Calculated properties

Ag2ZnSnS4 (space group Pc) by HSE06 => length of lattice vector a 6.629 Å, lattice parameter b 6.880 Å, unit cell dimension c 10.54 Å, mass density 4.693 g cm⁻³, mean nearest-neighbour distance 2.413 Å, cell angle beta (conventional cell) 129.0 ° [expt.: Ag2ZnSnS4 (pirquitasite, I-4): density = 4.822 g/cm³ (X-ray density, natural mineral)]
IrCu8 (space group I4/mmm) by r2SCAN => length of lattice vector a 7.627 Å, unit cell dimension c 3.656 Å, mass density 10.94 g cm⁻³, mean nearest-neighbour distance 2.516 Å